Calculated properties

gaseous BCl3(OH2), name: aquatrichloroboron; ωB97M-V//ωB97X-D3(BJ); Cl-centred 3p character of the orbital holding the additional electron in the fragmented anion 99 %; ⟨r²⟩^(1/2) of the extra electron's orbital in the dissociated anion 2.1 Å
gaseous BCl(OtBu), name: (tert-butoxo)chloroboron; ωB97M-V//ωB97X-D3(BJ); Cl-centred 3p character of the orbital holding the additional electron in the fragmented anion 96 %; ⟨r²⟩^(1/2) of the extra electron's orbital in the dissociated anion 1.4 Å